{"compound": "amorphous In-Ga-O with In:Ga = 1:2", "system": "O atom (bonded to 2 In and 2 Ga; 2.76 Å from the defect) at an O vacancy (charge 0; the missing O was bonded to 3 Ga; nearest metals Ga at 1.6 Å, Ga at 2.0 Å, Ga at 2.1 Å, In at 3.3 Å and Ga at 3.4 Å)", "method": "LAK on r2SCAN geometries", "remark": "such values missed their lab check; a learned potential made the glass; includes a lasting rearrangement of the glass", "¹⁷O quadrupole coupling constant (C_Q) [MHz]": 2.01}
{"compound": "amorphous In-Zn-O with In:Zn = 1:5", "system": "O atom (neighbours Zn at 1.96 Å (which has 4 O), Zn at 2.01 Å (4 O), Zn at 2.04 Å (4 O), In at 2.17 Å (3 O); 2.91 Å from the defect) at an O vacancy (charge 0; the missing O was bonded to 2 In and 2 Zn; nearest metals In at 1.7 Å, Zn at 1.9 Å, Zn at 2.1 Å, In at 2.9 Å and Zn at 3.2 Å)", "method": "r²SCAN", "remark": "such values missed their lab check; a learned potential made the glass; it may ionize in a larger cell", "¹⁷O quadrupole coupling constant (C_Q) [MHz]": -0.90, "asymmetry parameter η of the electric field gradient tensor": 0.39}
{"compound": "amorphous In-Ga-Zn oxide (In:Ga:Zn = 5:1:3)", "system": "O atom (bonded to 4 In; 2.71 Å from the defect) at interstitial H (charge -1; as H on metal; nearest metals Zn at 1.7 Å, In at 1.9 Å, In at 2.7 Å, In at 3.3 Å and Ga at 3.3 Å)", "method": "r²SCAN", "remark": "such values missed their lab check; a learned potential made the glass; usually not the lowest form at this charge", "¹⁷O quadrupole coupling constant (C_Q) [MHz]": 3.81, "asymmetry parameter η of the electric field gradient tensor": 0.54}
{"compound": "amorphous 3:2:1 indium-gallium-zinc oxide", "system": "O atom (bonded to 1 In, 1 Ga and 1 Zn; 3.59 Å from the defect) at an O vacancy (charge 0; the missing O was bonded to 1 Ga and 3 Zn; nearest metals Zn at 1.6 Å, Ga at 1.7 Å, Zn at 2.3 Å, Zn at 2.5 Å and In at 3.2 Å)", "method": "r²SCAN", "remark": "such values missed their lab check; a learned potential made the glass", "¹⁷O quadrupole coupling constant (C_Q) [MHz]": 5.37, "asymmetry parameter η of the electric field gradient tensor": 0.40}
{"compound": "amorphous 4:1:1 indium-gallium-zinc oxide", "system": "O atom (bonded to 3 In and 1 Zn; 2.70 Å from the defect) at an O vacancy holding one H (charge +1; as H on metal; the missing O was bonded to 3 In; nearest metals In at 2.1 Å, In at 2.2 Å, In at 2.2 Å, In at 3.0 Å and In at 3.5 Å)", "method": "LAK on r2SCAN geometries", "remark": "such values missed their lab check; a learned potential made the glass", "¹⁷O quadrupole coupling constant (C_Q) [MHz]": -1.17}
{"compound": "amorphous In-Zn-O with In:Zn = 1:1", "system": "O atom (bonded to 4 Zn; 3.04 Å from the defect) at an O vacancy holding one H (charge -1; as H on metal; the missing O was bonded to 1 In and 2 Zn; nearest metals Zn at 1.7 Å, Zn at 1.9 Å, In at 2.1 Å, Zn at 3.3 Å and Zn at 3.5 Å)", "method": "LAK on r2SCAN geometries", "remark": "such values missed their lab check; a learned potential made the glass; it may ionize in a larger cell; metals trap two of the electrons, and in HSE06 such forms are almost never as stable as charge +1; the sign means little, as η is near 1", "¹⁷O quadrupole coupling constant (C_Q) [MHz]": 1.90}
{"compound": "amorphous 4:2:3 indium-gallium-zinc oxide", "system": "O atom (bonded to 2 In and 1 Ga; to 1 In, 1 Ga and 1 Zn without the defect; 3.29 Å from the defect) at an O vacancy (charge +2; the missing O was bonded to 1 In, 1 Ga and 1 Zn; nearest metals In at 2.3 Å, Zn at 2.7 Å, Zn at 2.7 Å, Ga at 3.2 Å and Ga at 3.4 Å)", "method": "r²SCAN", "remark": "such values missed their lab check; a learned potential made the glass; includes a lasting rearrangement of the glass", "¹⁷O quadrupole coupling constant (C_Q) [MHz]": 5.42, "asymmetry parameter η of the electric field gradient tensor": 0.50}
{"compound": "amorphous InGaZnO4 generated with a cooling rate of 270 K/ps", "system": "O atom (bonded to 2 In and 1 Ga; 3.76 Å from the defect) at an O vacancy with one H 2.7 Å away (charge -1; as H on metal; the missing O was bonded to 1 In, 1 Ga and 1 Zn; the metals nearest to the vacant site are In at 1.3 Å, Ga at 1.6 Å, Zn at 2.7 Å, In at 3.1 Å and Ga at 3.4 Å)", "method": "r²SCAN", "remark": "such values missed their lab check; a learned potential made the glass; metals trap two of the electrons, and in HSE06 such forms are almost never as stable as charge +1", "¹⁷O quadrupole coupling constant (C_Q) [MHz]": 4.72, "asymmetry parameter η of the electric field gradient tensor": 0.58}
{"compound": "amorphous Ga-Zn-O with Ga:Zn = 1:1", "system": "O atom (bonded to 2 Ga and 1 Zn at 1.84 to 1.98 Å), non-defective cell, melt-quench realization 8", "method": "HSE06 on r2SCAN geometries", "remark": "such values missed their lab check; a learned potential made the glass", "¹⁷O quadrupole coupling constant (C_Q) [MHz]": 5.92}
{"compound": "amorphous 1:4:1 indium-gallium-zinc oxide", "system": "O atom (bonded to 2 Ga and 1 Zn; 3.46 Å from the defect) at interstitial H (charge +1; as a hydroxyl; nearest metals Ga at 2.3 Å, Ga at 2.6 Å, In at 2.7 Å, Zn at 3.0 Å and Ga at 3.2 Å)", "method": "r²SCAN", "remark": "such values missed their lab check; a learned potential made the glass", "¹⁷O quadrupole coupling constant (C_Q) [MHz]": -4.64, "asymmetry parameter η of the electric field gradient tensor": 0.46}
{"compound": "amorphous 1:3:2 indium-gallium-zinc oxide", "system": "O atom (bonded to 1 In, 2 Ga and 1 Zn; 3.97 Å from the defect) at interstitial H (charge -1; as a hydroxyl; nearest metals Zn at 2.4 Å, Ga at 2.4 Å, In at 2.7 Å, Zn at 2.8 Å and Zn at 2.8 Å)", "method": "HSE06 on r2SCAN geometries", "remark": "such values missed their lab check; a learned potential made the glass; metals trap two of the electrons, and in HSE06 such forms are almost never as stable as charge +1", "¹⁷O quadrupole coupling constant (C_Q) [MHz]": -2.20}
{"compound": "amorphous In-Ga-O with In:Ga = 1:5", "system": "O atom (bonded to 4 In at 2.08 to 2.55 Å), non-defective cell, melt-quench realization 3", "method": "r²SCAN", "remark": "such values missed their lab check; a learned potential made the glass; the sign means little, as η is near 1", "¹⁷O quadrupole coupling constant (C_Q) [MHz]": -3.96, "asymmetry parameter η of the electric field gradient tensor": 0.93}
{"compound": "amorphous In-Ga-O with In:Ga = 2:1", "system": "O atom (bonded to 1 In and 2 Ga; 3.14 Å from the defect) at an O vacancy (charge 0; the missing O was bonded to 2 In and 2 Ga; nearest metals In at 1.7 Å, Ga at 1.7 Å, In at 2.1 Å, Ga at 2.9 Å and Ga at 3.6 Å)", "method": "r²SCAN", "remark": "such values missed their lab check; a learned potential made the glass; includes a lasting rearrangement of the glass; the sign means little, as η is near 1", "¹⁷O quadrupole coupling constant (C_Q) [MHz]": 4.63, "asymmetry parameter η of the electric field gradient tensor": 0.93}
{"compound": "amorphous In-Zn-O with In:Zn = 5:1", "system": "O atom (bonded to 4 In at 2.14 to 2.27 Å), non-defective cell, melt-quench realization 6", "method": "r²SCAN", "remark": "such values missed their lab check; a learned potential made the glass", "¹⁷O quadrupole coupling constant (C_Q) [MHz]": 0.91, "asymmetry parameter η of the electric field gradient tensor": 0.76}
{"compound": "amorphous In-Ga-Zn oxide (In:Ga:Zn = 1:3:6)", "system": "O atom (bonded to 1 Ga and 3 Zn at 1.86 to 2.07 Å), defect-free, quenched sample 6", "method": "HSE06 on r2SCAN geometries", "remark": "such values missed their lab check; a learned potential made the glass", "¹⁷O quadrupole coupling constant (C_Q) [MHz]": -2.35}
{"compound": "amorphous 2:3:1 indium-gallium-zinc oxide", "system": "O atom (bonded to 1 In and 2 Ga at 1.85 to 2.08 Å), non-defective cell, melt-quench realization 3", "method": "r²SCAN", "remark": "such values missed their lab check; a learned potential made the glass", "¹⁷O quadrupole coupling constant (C_Q) [MHz]": 4.64, "asymmetry parameter η of the electric field gradient tensor": 0.67}
{"compound": "amorphous In-Ga-O with In:Ga = 1:1", "system": "O atom (bonded to 2 In and 1 Ga; 2.39 Å from the defect) at an O vacancy holding one H (charge -1; as H on metal; the missing O was bonded to 3 In and 1 Ga; nearest metals Ga at 1.5 Å, In at 2.4 Å, In at 2.4 Å, In at 2.5 Å and Ga at 3.6 Å)", "method": "r²SCAN", "remark": "such values missed their lab check; a learned potential made the glass; it may ionize in a larger cell; metals trap two of the electrons, and in HSE06 such forms are almost never as stable as charge +1", "¹⁷O quadrupole coupling constant (C_Q) [MHz]": 5.47, "asymmetry parameter η of the electric field gradient tensor": 0.65}
{"compound": "amorphous In-Zn-O with In:Zn = 1:2", "system": "O atom (bonded to 1 In and 3 Zn; 3.60 Å from the defect) at an O vacancy (charge 0; the missing O was bonded to 2 In and 1 Zn; nearest metals Zn at 1.6 Å, In at 1.7 Å, In at 1.8 Å, In at 3.3 Å and Zn at 3.6 Å)", "method": "r²SCAN", "remark": "such values missed their lab check; a learned potential made the glass", "¹⁷O quadrupole coupling constant (C_Q) [MHz]": 2.25, "asymmetry parameter η of the electric field gradient tensor": 0.55}
{"compound": "amorphous Ga-Zn-O with Ga:Zn = 2:1", "system": "O atom (bonded to 2 Ga and 1 Zn at 1.84 to 1.97 Å), non-defective cell, melt-quench realization 5", "method": "HSE06 on r2SCAN geometries", "remark": "such values missed their lab check; a learned potential made the glass", "¹⁷O quadrupole coupling constant (C_Q) [MHz]": 5.51}
{"compound": "amorphous 2:1:3 indium-gallium-zinc oxide", "system": "O atom (bonded to 2 In and 1 Ga; to 2 In, 1 Ga and 1 Zn without the defect; 3.06 Å from the defect) at interstitial H (charge -1; as a hydroxyl; nearest metals Zn at 2.5 Å, Ga at 2.7 Å, Zn at 2.7 Å, In at 2.9 Å and In at 2.9 Å)", "method": "HSE06 on r2SCAN geometries", "remark": "such values missed their lab check; a learned potential made the glass; it may ionize in a larger cell; metals trap two of the electrons, and in HSE06 such forms are almost never as stable as charge +1; includes a lasting rearrangement of the glass", "¹⁷O quadrupole coupling constant (C_Q) [MHz]": 4.41}
{"compound": "amorphous In-Ga-O with In:Ga = 3:1", "system": "O atom (bonded to 3 In and 1 Ga; 3.68 Å from the defect) at interstitial H (charge +1; as a hydroxyl; nearest metals In at 2.5 Å, In at 2.7 Å, In at 2.9 Å, In at 3.0 Å and In at 3.1 Å)", "method": "LAK on r2SCAN geometries", "remark": "such values missed their lab check; a learned potential made the glass", "¹⁷O quadrupole coupling constant (C_Q) [MHz]": -1.83}
{"compound": "amorphous 2:1:1 indium-gallium-zinc oxide", "system": "O atom (bonded to 2 In, 1 Ga and 1 Zn; 3.32 Å from the defect) at an O vacancy holding one H (charge -1; as H on metal; the missing O was bonded to 1 In, 1 Ga and 1 Zn; nearest metals Zn at 1.5 Å, Ga at 1.8 Å, In at 2.0 Å, Ga at 2.7 Å and Zn at 3.5 Å)", "method": "HSE06 on r2SCAN geometries", "remark": "such values missed their lab check; a learned potential made the glass; the structure isn't a minimum in HSE06; it may ionize in a larger cell; metals trap two of the electrons, and in HSE06 such forms are almost never as stable as charge +1", "¹⁷O quadrupole coupling constant (C_Q) [MHz]": 2.74}
{"compound": "amorphous 1:2:1 indium-gallium-zinc oxide", "system": "O atom (bonded to 2 In, 1 Ga and 1 Zn at 1.85 to 2.33 Å), non-defective cell, melt-quench realization 8", "method": "r²SCAN", "remark": "such values missed their lab check; a learned potential made the glass; the sign means little, as η is near 1", "¹⁷O quadrupole coupling constant (C_Q) [MHz]": -2.05, "asymmetry parameter η of the electric field gradient tensor": 0.95}
{"compound": "amorphous In-Ga-Zn oxide (In:Ga:Zn = 2:1:2)", "system": "O atom (bonded to 1 In, 1 Ga and 2 Zn; 3.73 Å from the defect) (the lower in coupling of 2 such) at an O vacancy (charge +2; the missing O was bonded to 2 In and 1 Zn; nearest metals In at 1.7 Å, In at 2.4 Å, Zn at 2.8 Å, Ga at 3.1 Å and Zn at 3.5 Å)", "method": "HSE06 on r2SCAN geometries", "remark": "such values missed their lab check; a learned potential made the glass", "¹⁷O quadrupole coupling constant (C_Q) [MHz]": -1.70}